Simulation summary

[r²SCAN on r²SCAN+rVV10 geometries] silanol-terminated SiO2 (α-cristobalite, (101) face) with 4.9 single ≡Si–OH sites per nm², C atom (in C4H11NSi; bonded to 3 H and C; one of 2 alike) of the adsorbed product of the step O-SiH2(NEt2)* + H → O-SiH(NEt2)* + H2 (earlier: SiH2(NEt2)2 binds at O-H and loses NEt2 as HNEt2), coverage 0.61 per nm² (remark: the product may have lower forms): Bader charge of C (ground state) = 0.00 e, Bader charge of C (with the core hole, counting its charge) = -1.09 e, adsorbate's gain of Bader electrons with the core hole (which overstates the charge transfer) = 0.06, range of the initial-state C 1s shifts over the like atoms (highest less lowest) = 0.24 eV